DFT results

Compound	Space group	Case	Method	Remark	Result
trigonal zinc tin nitride (ZnSnN<sub>2</sub>)	P3m1	(11-20) surface plane, 6.8 Å thick	RPBE	doubtful: it includes the strain energy of another functional's geometry	surface energy γ 1.10 J/m2
(1 0 0) orthorhombic TaW surface	Cmmm	8.0 Å thick	PBEsol	-	work function Φ 4.10 eV